When MgZn2-type EuMg₂(101̄0) (10.8 Å thin film) is calculated with GGA-PBEsol, the spin polarisation near the Fermi level is 30.83 % and the largest spin moment on one atom is 7.113 μB. When the (110) surface of MnFe2PdNi2 [P4/mmm] (3.7 Å film) is calculated with BEEF-vdW (remark: doubtful), the spin polarisation near the Fermi level is -59.53 %. We ran r²SCAN on Cu₄Ni₂Pt [#160] (remark: doubtful) and found that its spin polarisation near the Fermi level is -36.41 %. When Ni₃PdPtFe₅(110) [#99] (5.5 Å thin film) is calculated with GGA-PBEsol (remark: doubtful), the spin polarisation near the Fermi level is -66.38 %. When the (110) surface of CoPt3 [Pmmm] (6.6 Å film) is calculated with vdW-DF (remark: doubtful), the spin polarisation near the Fermi level is -39.89 %. When a neutral Ba vacancy (site 1 of 2) in Ba3Fe2SnO9 [P4/mmm] (30-atom cell) is calculated with HSE (remark: doubtful), the spin polarisation near the Fermi level is 52.61 % and the net spin moment of the cell is 14 μB. When the (001) surface of CoNi2 [I41/amd] (10.3 Å film) is calculated with GGA-PBEsol (remark: doubtful), the spin polarisation near the Fermi level is -73.60 %. When CaCoTeO6 [P312] is calculated with r²SCAN, the spin polarisation near the Fermi level is -85.13 % and the largest spin moment on one atom is 0.849 μB.